DFT results

Compound  Case  Method  Remark  Length of the shortest silicon–silicon bond [Å]  max. Si-Si bond distance [Å]  Silicon–molybdenum bond distance to the adsorbate [Å]
clean Si(100)-p(2×2) surface with asymmetric dimers  surface Si atom (bonded to 3 Si, and to Mo of the adsorbate; 0.1 Å below the adsorbate-free surface's top heavy atom) beside reacted Mo(CO)6 (split into C5MoO5 (on Si) and CO (on Si)), at a coverage of 0.85/nm²  r2SCAN+rVV10  other products may be lower  2.38  2.44  2.64